When VPoCl6 (space group P-31m) is calculated with r²SCAN+U, the largest atomic moment is 2.47 μB, the magnetisation is 0.00 T and the lead of parallel spins over the best other order is -3 meV per magnetic atom.

We ran DFT (r2SCAN) on Gd<sub>3</sub>CuO<sub>6</sub> (space group P-1) (remark: the magnetic order is undecided) and found that its largest atomic moment is 6.85 μB, its magnetisation is 0.00 T and its lead of parallel spins over the best other order is -3 meV per magnetic atom.

When ScTi<sub>8</sub>Cl<sub>18</sub> (space group P1) is calculated with r²SCAN+U+rVV10, the largest atomic moment is 1.70 μB and the magnetisation is 0.02 T.

When Lu<sub>2</sub>Rh<sub>17</sub> (space group R-3m) is calculated with DFT (r2SCAN), the largest atomic moment is 0.68 μB, the magnetisation is 0.17 T, the size of the spin polarisation at Fermi level is 14 % and the lead of parallel spins over the best other order is 43 meV per magnetic atom.

When LiFeF<sub>4</sub> (space group I4<sub>1</sub>/a) is calculated with r²SCAN+U, the largest atomic moment is 4.04 μB, the magnetisation is 0.00 T and the lead of parallel spins over the best other order is -31.8 meV per magnetic atom.

When GdMoB2 (space group Pnma) is calculated with DFT (r2SCAN), the largest atomic moment is 7.03 μB, the magnetisation is 1.58 T, the size of the spin polarisation at Fermi level is 6 % and the lead of parallel spins over the best other order is 8 meV per magnetic atom.

When K2OsBr6 (space group P21/c) is calculated with r²SCAN+rVV10, the largest atomic moment is 1.27 μB, the magnetisation is 0.00 T and the lead of parallel spins over the best other order is -6 meV per magnetic atom.

As measured, Co3Pt (phase not stated) has a saturation magnetisation of 1.382 T (chemically ordered). When Co<sub>3</sub>Pt (space group Pmmn) is calculated with DFT (r2SCAN), the largest atomic moment is 2.05 μB, the magnetisation is 1.46 T, the size of the spin polarisation at Fermi level is 51 % and the lead of parallel spins over the best other order is 112 meV per magnetic atom.